Calculated properties

* tetragonal Pb<sub>2</sub>ZrSnO<sub>6</sub> in No. 123: TPSS mean electron effective mass 0.28 electron masses
* orthorhombic tridymite (silicon(IV) oxide) in No. 20, uniaxial strain ∥ [010]: +4.5%: r2SCAN+D3(BJ) mean electron effective mass 0.55 electron masses [observed: SiO2 (amorphous): electron mass = 0.5 m_e (film, tunnelling effective mass, thermally grown thin oxide, Fowler-Nordheim tunnelling)]